Simulation summary

antipolar orthorhombic (Pbca) Hf0.5Zr0.5O2 with Zn on 3.12% of the cation sites and compensating vacancies on 1.56% of the O sites, stress-free, one quasi-random Zr16Hf15ZnO63 cell / DFT-r2SCAN (remark: not checked against measurements) / shortest cell edge in the pseudocubic setting: 5.024 Å / intermediate pseudocubic lattice parameter: 5.092 Å / longest pseudocubic axis: 5.243 Å